P21/c-phase Hf0.5Zr0.5O2 with 6.25% of the cation sites taken by Sc and 3.12% of the anion sites taken by Cl, stress-free, one quasi-random Hf15Zr15Sc2O62Cl2 cell | r²SCAN+rVV10 | Bader charge of Sc (average): 2.08 e | Bader charge of Hf (average): 2.72 e | Bader charge of Zr (average): 2.68 e | Bader charge of O (average): -1.35 e | Bader charge of Cl (average): -0.70 e
non-polar orthorhombic (Pbcn) HfO2 with Sc on 6.25% of the cation sites and compensating vacancies on 1.56% of the O sites, clamped to the polar phase's (001) plane at -1% biaxial strain, in its own lowest orientation, one quasi-random Hf30Sc2O63 cell | r²SCAN+rVV10 | Bader charge of Sc (average): 2.12 e | Bader charge of Hf (average): 2.73 e | Bader charge of O (average): -1.37 e